Cd₃ZnS₂Se₂ in Pm by PBE => crystal density 4.932 g/cm3, average nearest-neighbor distance ⟨dNN⟩ 2.514 Å, cell length a 6.904 Å, unit-cell edge length b 4.184 Å, cell length c 7.280 Å, conventional unit-cell parameter β 90.05 deg
InTe in Fm-3m, -0.5% biaxial strain in the (001) plane by LDA => crystal density 7.222 g/cm3, average nearest-neighbor distance ⟨dNN⟩ 3.024 Å, min. Te–1NN distance 3.024 Å, maximum distance from Te to its first-shell neighbors 3.048 Å, out-of-plane strain normal to (001) 0.297 %; vs observed: unstrained InTe (tetragonal, I4/mcm): density = 6.29 g/cm³
sphalerite-type CdTe, -1% biaxial strain in the (110) plane by PBEsol => crystal density 5.885 g/cm3, average nearest-neighbor distance ⟨dNN⟩ 2.799 Å, min. Cd–1NN distance 2.799 Å, maximum distance from Cd to its first-shell neighbors 2.805 Å, out-of-plane strain normal to (110) 0.966 %; vs observed: unstrained CdTe (F-43m): density = 5.86 g/cm³ (300 K)
YLaAl₂O₆ in R3 by r²SCAN => crystal density 5.335 g/cm3, average nearest-neighbor distance ⟨dNN⟩ 2.007 Å, cell length a 5.449 Å, cell length c 13.72 Å, average of the 6 shortest interatomic distances from the La site 2.510 Å